Within PET-MAD-S 1.6 (machine-learned potential), Pd3PtIn4 in Pm, No. 6 is found to have a shear modulus (Hill average) of 34.64 GPa, a Young's modulus (Hill average) of 93.78 GPa, a Poisson's ratio (Hill average) of 0.354, a longitudinal speed of sound in a polycrystal of 3.719 km/s, a transverse speed of sound in a polycrystal of 1.769 km/s and an elastic Debye temperature of 225.0 K.
Pt3Cu2 in P-3m1, No. 164 was studied in GGA-PBEsol (remark: without LO-TO splitting), where its highest zone-center phonon frequency equals 246 cm⁻¹.
MgO in P42/mnm, No. 136 was studied in SCAN+rVV10, where its formation energy equals -2.96 eV per atom. In the lab, MgO (Fm-3m) shows a formation enthalpy of -601.6 kJ/mol (298 K, microcrystal).
Within r2SCAN+D3(BJ), Ba2SeH2 in I4/mmm, No. 139 (remark: doubtful) is found to have a hole mass (harmonic mean over directions) of 2.025 m_e.
LaScTa2O8 in C2 (-3% biaxial strain in the (100) plane, other dimensions held) was studied in GW (G0W0 from HSE06), where its theoretical smallest direct gap equals 6.065 eV.
Within LDA, CrB-type MoB (+1% biaxial strain in (010), no Poisson relaxation) is found to have a density of states within about 0.2 eV of the Fermi level of 0.449 states/eV per atom, a mean Fermi velocity of 5.839 10⁵ m/s, an energy relative to the unstrained cell of 4.631 meV/atom and a mean in-plane stress, positive in tension of 7.516 GPa.
HfAu2Mg in P4/mmm, No. 123 was studied in SevenNet-l3i5 (machine-learned potential), where its bulk modulus equals 104 GPa.
WTi2SiC4 in P3m1, No. 156 was studied in PET-OMat-S (machine-learned potential), where its shear modulus (Hill average) equals 60.64 GPa, its Young's modulus (Hill average) equals 163.6 GPa, its elastic constant C11 equals 269.7 GPa, its elastic constant C12 equals 116.6 GPa, its elastic constant C13 equals 143.4 GPa and its elastic constant C33 equals 282.3 GPa.
Within PET-OMAD-S (machine-learned potential), LiRhS2 in P-3m1, No. 164 (remark: without LO-TO splitting) is found to have a highest zone-center phonon frequency of 333 cm⁻¹.
Within rev-vdW-DF2, Nb3TiC4 in Cmmm, No. 65 is found to have a density of states within about 0.2 eV of the Fermi level of 0.356 states/eV per atom.
Within LAK, LiCu3 in Pm-3m, No. 221 (+1.2% shear, axes [110] and [001]) is found to have a density of states within about 0.2 eV of the Fermi level of 0.348 states/eV per atom, an energy relative to the unstrained cell of 0.221 meV/atom and a shear stress of 0.552 GPa.
Within LDA, MgH4O2I2 in C2/m, No. 12 (remark: doubtful: it includes the strain energy of another functional's geometry) is found to have a formation energy of -1.36 eV per atom.
BaHfSbP in Cm, No. 8 was studied in GGA-PBEsol, where its volume equals 27.1 Å³ per atom.
TlSe-type KInS2 in I4/mcm, No. 140 was studied in GGA-PBEsol, where its mean electron effective mass equals 0.28 electron masses.
ScNbGa in P4/nmm was studied in GGA-PBEsol, where its density of states within about 0.2 eV of the Fermi level equals 0.631 states/eV per atom, its elastic constant C11 equals 128.9 GPa, its elastic constant C12 equals 138.8 GPa, its elastic constant C13 equals 56.80 GPa, its elastic constant C33 equals 213.9 GPa and its elastic constant C44 equals 56.51 GPa.
Within GGA-PBEsol, WRu2Pt in P4/mmm, No. 123 is found to have a lowest optical phonon at the zone centre (negative if imaginary) of 50.40 cm⁻¹, a resistivity from phonons at 300 K (in the basal plane) of 9.901 μΩ cm, a resistivity from phonons at 300 K (along c) of 11.52 μΩ cm, an electron-phonon coupling constant λ of 0.296 and an electrons' mean free path at 300 K of 12.36 nm.
CuBiO2 in C2/m, No. 12 was studied in MACE-MPA-0 (machine-learned potential), where its lowest optical phonon at the zone centre (negative if imaginary) equals 57.81 cm⁻¹.
Within GGA-PBEsol, SrRuO4F in C2/m, No. 12 is found to have a volume of 19.2 Å³ per atom.
Within PET-OMat-S (machine-learned potential), Y2PtP in Amm2 is found to have a formation energy of -1.35 eV per atom.
MgSnN2 in R3m, No. 160 was studied in GGA-PBEsol, where its lowest optical phonon at the zone centre (negative if imaginary) equals 119.7 cm⁻¹, its mean lattice thermal conductivity at 300 K equals 57.07 W/(m K), its lattice thermal conductivity across the c axis at 300 K equals 68.60 W/(m K) and its mean lattice thermal conductivity at 300 K with a single isotope of each element equals 66.82 W/(m K).
ScPtZn2 in Fm-3m, No. 225 was studied in r²SCAN, where its formation energy equals -0.73 eV per atom.
Within RPA@PBEsol, MoV in Pm-3m, No. 221 (remark: doubtful: it includes the strain energy of another functional's geometry) is found to have a formation energy of -0.10 eV per atom.
Al4NP2Bi in P-4m2, No. 115 (in the Al4NP2Sb lattice) was studied in PET-MAD-S 1.6 (machine-learned potential) (remark: without LO-TO splitting), where its highest zone-center phonon frequency equals 526 cm⁻¹.
Rb3AuI2 in I4/mmm was studied in GGA-PBEsol, where its hole mass (harmonic mean over directions) equals 1.818 m_e, its shear modulus (Hill average) equals 5.18 GPa, its Young's modulus (Hill average) equals 13.43 GPa, its elastic constant C11 equals 17.71 GPa and its elastic constant C12 equals 12.50 GPa.
SrRu2GeAs in I4mm, No. 107 was studied in GAM, where its theoretical band gap equals 0.00 eV.
YPtAl in P-62m, No. 189 was studied in HSEsol (remark: doubtful: the average over energy may be far from the value at the Fermi level itself, and can even change the other way), where its density of states within about 0.2 eV of the Fermi level equals 0.478 states/eV per atom.
BaSrMg4 in Imm2, No. 44 was studied in r2SCAN+D3(BJ)+SOC, where its density of states within about 0.2 eV of the Fermi level equals 0.785 states/eV per atom.
Within r²SCAN, AuSbTe in C2/c, No. 15 (remark: doubtful: two programs disagree under PBEsol) is found to have a volume of 28.4 Å³ per atom.
SrMgLaIn in P4mm, No. 99 was studied in GGA-PBEsol, where its elastic Debye temperature equals 192.6 K.
Sc2SnO in R-3m, No. 166 was studied in SevenNet-0 (machine-learned potential), where its shear modulus (Hill average) equals 39.92 GPa, its Young's modulus (Hill average) equals 108.5 GPa, its elastic constant C11 equals 178.3 GPa, its elastic constant C12 equals 97.24 GPa, its elastic constant C13 equals 108.1 GPa and its elastic constant C33 equals 168.1 GPa.
Ba4MgTe5 in I4/mmm was studied in vdW-DF2, where its volume equals 44.0 Å³ per atom.
AuBr in I41/amd was studied in GLLB-SC, where its mean electron effective mass equals 0.81 electron masses.